DFT (PBEsol) gives Si8CGe7 in C2 (-0.75% biaxial strain in the (001) plane) an E_strain of 1.324 meV atom⁻¹ and an average in-plane stress (tensile positive) of -1.406 GPa.

HSE06@PBE gives sinoite (N2OSi2) a theoretical electronic band gap of 6.65 eV.

SevenNet-l3i5 (machine-learned potential) predicts that NiO3Zr in #161 (remark: without LO-TO splitting) has a highest Γ-point phonon frequency of 694 cm^-1.

MACE-MPA-0+D3(BJ) (machine-learned potential) predicts that Mo2SSe2Te in P3m1 (+6.75% shear strain between [11-20] and [0001]) (remark: without LO-TO splitting) has a highest Γ-point phonon frequency of 413 cm^-1.

DFT (PBEsol) gives Al3Co2FeNi2 in #107 (uniaxial ε_[100] = +1.6%, ε⊥ = 0) a DOS within ~0.2 eV of EF of 0.557 states/eV per atom, a spin polarisation of the electronic states near the Fermi level of -20.90 %, a highest spin moment of any atom of 2.779 Bohr magnetons, an E_strain of 2.803 meV atom⁻¹ and a stress along the uniaxial loading direction (positive for tension) of 5.235 GPa.

DFT (r2SCAN) predicts that HfSe4Zr in #164 (+2% equibiaxial strain in (0001), other strain components zero) has a theoretical minimum direct band gap of 1.172 eV.

DFT (PBEsol) predicts that a sheet of CuO4Sn3 (uniaxially strained in-plane by +6%, normal to a shortest lattice vector, remaining dimensions unchanged) has a total magnetic moment per atom of 0.08 μB/atom.

PET-OMAD-S (machine-learned potential) predicts that GaN3Y2 in #156 has a formation energy from the elements of -1.16 eV/atom.